Computed values

3C-SiC (F-43m), W on Si's site, charge +2, no free-carrier scattering, 1e20 defects/cm³ by r²SCAN + T-matrix and Boltzmann transport (remark: this method missed its lab check on dopants that give free carriers; the defect's scattering is probably a little low) => lattice thermal conductivity at 300 K (free paths limited by boundaries to 20 nm) 28.5 W/(m K), lattice thermal conductivity at 300 K (free paths limited by boundaries to 100 nm) 57.6 W/(m K), lattice thermal conductivity at 300 K (free paths limited by boundaries to 1000 nm) 83.8 W/(m K)
zinc-blende GaSb (F-43m), Al on Ga's site, neutral, 1e20 defects/cm³ by PBEsol (partly with r²SCAN force constants) + T-matrix and Boltzmann transport (remark: the same calculation in r2SCAN missed its lab check; the host's gap nearly or wholly closes in this functional) => lattice thermal conductivity at 300 K (free paths limited by boundaries to 20 nm) 3.92 W/(m K), lattice thermal conductivity at 300 K (free paths limited by boundaries to 100 nm) 8.64 W/(m K), lattice thermal conductivity at 300 K (free paths limited by boundaries to 1000 nm) 17.6 W/(m K)
alpha-alumina (#167), substitutional Hf impurity at the Al site, +1 charge state, 1 × 10²⁰ defects per cm³, excluding scattering by free carriers, isotropic average by PBEsol (partly with r²SCAN force constants) + T-matrix and Boltzmann transport (remark: the same calculation in r2SCAN missed its lab check on dopants that give free carriers; may not be converged in the phonon mesh) => lattice thermal conductivity at 300 K (with only the defect's mass change) 26.1 W/(m K)
α-gallium oxide (#167), substitutional Sn impurity at the Ga site, charge state +1, free-carrier scattering neglected, defect concentration 1 × 10²⁰ cm⁻³ by r²SCAN + T-matrix and Boltzmann transport (remark: this method missed its lab check on dopants that give free carriers; the defect's scattering is probably a little low) => lattice thermal conductivity at 300 K (perpendicular to c) 15.4 W/(m K), lattice thermal conductivity at 300 K (along c) 16.3 W/(m K)
zinc-blende AlAs (F-43m), V on Al's site, neutral, 2 unpaired electrons, 1e20 defects/cm³ by HSE06 (partly with r²SCAN force constants) + T-matrix and Boltzmann transport (remark: the same calculation in r2SCAN missed its lab check; leaves out scattering by the defect's spin or reorientation) => lattice thermal conductivity at 300 K (with only the defect's mass change) 81.2 W/(m K), lattice thermal conductivity at 300 K (with only the defect's force-constant change) 63.9 W/(m K)
BN (F-43m), interstitial Zn, charge +2, no free-carrier scattering by r²SCAN + T-matrix and Boltzmann transport (remark: this method missed its lab check on dopants that give free carriers; the defect's scattering is probably a little low; rough, as it's largely extrapolated to long waves) => lattice thermal conductivity at 300 K (1e21 defects/cm³) 74.6 W/(m K)
wurtzite GaN (P63mc), B on N's site, charge +4, B relaxed off the site, like an interstitial beside a vacancy, no free-carrier scattering, 1e20 defects/cm³ by r²SCAN + T-matrix and Boltzmann transport (remark: this method missed its lab check on dopants that give free carriers; the defect's scattering is probably a little low; rough, as a distortion around the defect is nearly unstable) => lattice thermal conductivity at 300 K (perpendicular to c) 52.3 W/(m K), lattice thermal conductivity at 300 K (along c) 51.7 W/(m K)
aluminum nitride, substitutional Ca impurity at the Al site, q = -1, w/o free-carrier scattering, directional avg. by r²SCAN + T-matrix and Boltzmann transport (remark: this method missed its lab check on dopants that give free carriers; the defect's scattering is probably a little low) => lattice thermal conductivity at 300 K (1e17 defects/cm³) 344 W/(m K), lattice thermal conductivity at 300 K (1e18 defects/cm³) 335 W/(m K), lattice thermal conductivity at 300 K (1e19 defects/cm³) 284 W/(m K), lattice thermal conductivity at 300 K (1e20 defects/cm³) 162 W/(m K), lattice thermal conductivity at 300 K (1e21 defects/cm³) 58.8 W/(m K)
magnesium oxide, substitutional Br impurity at the O site, charge state +1, free-carrier scattering neglected, defect concentration 1 × 10²⁰ cm⁻³ by HSE06 (partly with r²SCAN force constants) + T-matrix and Boltzmann transport (remark: the same calculation in r2SCAN missed its lab check on dopants that give free carriers; the defect's scattering is probably a little low) => lattice thermal conductivity at 300 K (with only the defect's force-constant change) 41.0 W/(m K)
zinc-blende GeSi (F-43m), Ta on Ge's site, ordered model, charge -1, 2 unpaired electrons, no free-carrier scattering, 1e20 defects/cm³ by r²SCAN + T-matrix and Boltzmann transport (remark: this method missed its lab check on dopants that give free carriers; leaves out scattering by the defect's spin or reorientation; the real, disordered material conducts heat much less well) => lattice thermal conductivity at 300 K (free paths limited by boundaries to 20 nm) 7.13 W/(m K), lattice thermal conductivity at 300 K (free paths limited by boundaries to 100 nm) 13.5 W/(m K), lattice thermal conductivity at 300 K (free paths limited by boundaries to 1000 nm) 22.1 W/(m K)
cubic boron arsenide (#216), substitutional F impurity at the As site, 1×10²⁰ defects per cm³ in the +1 charge state, 1 unpaired spin each, F displaced from the lattice site, without phonon-carrier scattering by HSE06 (partly with r²SCAN force constants) + T-matrix and Boltzmann transport (remark: the same calculation in r2SCAN missed its lab check on dopants that give free carriers; leaves out scattering by the defect's spin or reorientation; from a small supercell, whose images affect the defect strongly) => lattice thermal conductivity at 300 K (free paths limited by boundaries to 20 nm) 15.5 W/(m K), lattice thermal conductivity at 300 K (free paths limited by boundaries to 100 nm) 31.3 W/(m K), lattice thermal conductivity at 300 K (free paths limited by boundaries to 1000 nm) 48.6 W/(m K)
c-indium oxide, substitutional Sn impurity at the In site, 1 × 10²⁰ cm⁻³ defects in the +1 charge state on S6 indium sites, excluding phonon scattering by free carriers by r²SCAN + T-matrix and Boltzmann transport (remark: this method missed its lab check on dopants that give free carriers; the defect's scattering is probably a little low) => lattice thermal conductivity at 300 K (with only the defect's force-constant change) 13.2 W/(m K)
baddeleyite (zirconia), substitutional Mg impurity at the Zr site, -2 charge state, 1 × 10²⁰ defects per cm³, excluding scattering by free carriers, isotropic average by HSE06 (partly with r²SCAN force constants) + T-matrix and Boltzmann transport (remark: the same calculation in r2SCAN missed its lab check on dopants that give free carriers; the defect's scattering is probably a little low; the host's anharmonic force constants fit less well than usual) => lattice thermal conductivity at 300 K (with only the defect's force-constant change) 8.91 W/(m K)
diamond (carbon), O at a substitutional site, charge state -2, free-carrier scattering neglected, defect concentration 1 × 10²⁰ cm⁻³ by r²SCAN + T-matrix and Boltzmann transport (remark: this method missed its lab check on dopants that give free carriers) => lattice thermal conductivity at 300 K (with only the defect's mass change) 1990 W/(m K), lattice thermal conductivity at 300 K (with only the defect's force-constant change) 696 W/(m K)
indium gallium zinc oxide (#160), oxygen vacancies, ordered structure, O site coordinated by 3 Ga and 1 Zn, neutral charge state, directionally averaged by HSE06 (partly with r²SCAN force constants) + T-matrix and Boltzmann transport (remark: the same calculation in r2SCAN missed its lab check; the real, disordered material conducts heat much less well; a lower structure may have been missed; this charge state may not be the stable one) => lattice thermal conductivity at 300 K (1e17 defects/cm³) 25.4 W/(m K), lattice thermal conductivity at 300 K (1e18 defects/cm³) 25.3 W/(m K), lattice thermal conductivity at 300 K (1e19 defects/cm³) 24.8 W/(m K), lattice thermal conductivity at 300 K (1e20 defects/cm³) 21.6 W/(m K), lattice thermal conductivity at 300 K (1e21 defects/cm³) 13.8 W/(m K)
monoclinic hafnium oxide, oxygen vacancies, orientation-averaged, tetracoordinated oxygen site, charge-neutral, 1×10²⁶ defects/m³ by PBEsol (partly with r²SCAN force constants) + T-matrix and Boltzmann transport (remark: the same calculation in r2SCAN missed its lab check; the host's anharmonic force constants fit less well than usual; a lower structure may have been missed; this charge state may not be the stable one) => lattice thermal conductivity at 300 K (free paths limited by boundaries to 20 nm) 5.13 W/(m K), lattice thermal conductivity at 300 K (free paths limited by boundaries to 100 nm) 8.00 W/(m K), lattice thermal conductivity at 300 K (free paths limited by boundaries to 1000 nm) 11.1 W/(m K)
indium phosphide, substitutional Na impurity at the In site, charge state -2, free-carrier scattering neglected, defect concentration 1 × 10²⁰ cm⁻³ by HSE06 (partly with r²SCAN force constants) + T-matrix and Boltzmann transport (remark: the same calculation in r2SCAN missed its lab check on dopants that give free carriers; the defect's scattering is probably a little low) => lattice thermal conductivity at 300 K (with only the defect's force-constant change) 22.7 W/(m K)
gallium arsenide, substitutional B impurity at the As site, charge state -2, free-carrier scattering neglected, defect concentration 1 × 10²⁰ cm⁻³ by r²SCAN + T-matrix and Boltzmann transport (remark: this method missed its lab check on dopants that give free carriers; the defect's scattering is probably a little low) => lattice thermal conductivity at 300 K (free paths limited by boundaries to 20 nm) 5.75 W/(m K), lattice thermal conductivity at 300 K (free paths limited by boundaries to 100 nm) 12.0 W/(m K), lattice thermal conductivity at 300 K (free paths limited by boundaries to 1000 nm) 22.2 W/(m K)
β-silicon nitride, substitutional As impurity at the Si site, charge state -1, off-site As (interstitial–vacancy-like), free-carrier scattering neglected, defect concentration 1×10²⁰ cm⁻³ by r²SCAN + T-matrix and Boltzmann transport (remark: this method missed its lab check on dopants that give free carriers; the defect's scattering is probably a little low; may not be converged in the phonon mesh; this method makes the pure crystal's conductivity far too high) => lattice thermal conductivity at 300 K (perpendicular to c) 65.5 W/(m K), lattice thermal conductivity at 300 K (along c) 116 W/(m K)